Formula & Space group & Case & Method & Remark & Result \\
\hline
TiSi & Pnma & Cu_Ti center, chemical-potential range limited by precipitation of the pure elements or by vacancies forming spontaneously, without other compounds as competing phases & RPBE on r2SCAN geometries & not checked against measurements & solution energy (Ti-rich, Cu from bulk Cu) 2.76 eV; solution energy (Si-rich, Cu from bulk Cu) 1.29 eV \\
NbB2 & P6/mmm & Ge on Nb's site & optB86b-vdW on r2SCAN geometries & not checked against measurements & solution energy (against bulk Ge and bulk Nb) 4.97 eV \\
IrO2 & P42/mnm & Y_Ir center, chemical-potential range limited by precipitation of the pure elements or by vacancies forming spontaneously, without other compounds as competing phases & RPBE on r2SCAN geometries & not checked against measurements & solution energy (Ir-rich, Y from bulk Y) -5.88 eV; solution energy (O-rich, Y from bulk Y) -7.71 eV \\